magnetite (Fe3O4) [Fd-3m]
functional: vdW-DF-cx
remark: without LO-TO splitting
ω_max(Γ): 624 cm^-1
measured: highest zone-centre phonon = 668 cm⁻¹ (inverse spinel, A1g Raman mode, Raman spectroscopy)